1. Nb10C7 (space group C2/m), (131) surface: DFT-r2SCAN surface formation energy 2.43 J/m^2
2. SrLaMnSbO$_{6}$ (space group Pc): PBEsol+DMFT at 600 K with no U on the anions, paramagnetic, at long wavelengths DMFT refractive index n in the long-wavelength limit 2.142
3. Nb4WSe10 (space group R3m): DFT-HSE06 calculated band-gap energy 0.00 eV
4. defect chalcopyrite mercury gallium telluride (space group I-4): r²SCANh ε(0) 13.2